Ti₄ZnAl₁₁ (space group No. 99), (114) surface by r2SCAN → specific surface energy 1.5 J m-2
CdIn₂GeAs₄ (space group No. 121) by HSEsol → calculated direct band gap 0.47 eV, ρ 5.69 g/cm^3, energy relative to the most stable decomposition products 6 meV/atom
PdRh2Te6 (space group C2/m) by r2SCAN+rVV10 → B_0 81 GPa
Bi2Te2O5(TeO3)2 (space group P21/c) by HSE06 → calculated direct band gap 4.14 eV, calculated band-gap energy (incl. SOC) 3.76 eV
ZrTaN (space group No. 129) by PBEsol → modulus of elasticity in shear 102 GPa, Young's modulus 267 GPa
Ca₃SnSe₄ (space group No. 123) by G0W0 with spin-orbit coupling → calculated bandgap energy 0.9 eV
Ba₆Al₂O₈(O₂) (space group No. 87) by DD-RSH-CAM with spin-orbit coupling → calculated E_g^dir − E_g (DD-RSH-CAM) 0.22 eV
AgCdInS₃ (space group No. 9) by HSE06 → calculated bandgap energy 1.7 eV